First-principles data

[PBEsol] Rb4PtPdC4 in P-3m1, -1.5% biaxial strain in the (0001) plane: volume per atom = 25.0 Å³ per atom
[r²SCAN] TaMo3As4 in Cmc21, +6.75% shear strain between [001] and [010]: D(E) averaged from about 0.4 eV below to about 0.4 eV above EF = 0.544 states/eV per atom, energy relative to the unstrained structure = 29.95 meV per atom, tangential stress = 8.371 GPa
[LDA] lead zirconate titanate 50/50 in No. 123 (remark: doubtful): me* = 0.72 mₑ
[LDA] HfZrAlN₃ in No. 156: D(E) averaged from about 0.4 eV below to about 0.4 eV above EF = 0.175 states/eV per atom